Computed values

[r²SCAN] Mg4Pd2Sn3 in C2/m: orbital-resolved DOS at EF for Pd 4d (eV⁻¹ per Pd atom) = 0.19, orbital-resolved DOS at EF for Sn 5s (eV⁻¹ per Sn atom) = 0.10, orbital-resolved DOS at EF for Sn 5p (eV⁻¹ per Sn atom) = 0.47
[r²SCAN] MnPdRhSe4 in Cm: orbital-resolved DOS at EF for Mn 3d (eV⁻¹ per Mn atom) = 0.19, orbital-resolved DOS at EF for Pd 4d (eV⁻¹ per Pd atom) = 0.51, orbital-resolved DOS at EF for Rh 4d (eV⁻¹ per Rh atom) = 0.22, orbital-resolved DOS at EF for Se 4p (eV⁻¹ per Se atom) = 0.27